{"compound": "Si-site P in the (112)[1-10] symmetric tilt GB of MoSi2 (C11b)", "system": "solute coverage of 1.22 nm⁻²", "method": "PBEsol", "remark": "not checked against measurements", "E_seg at the most stable site vs. the same site type in bulk MoSi2 (negative if bound) [eV]": -0.72}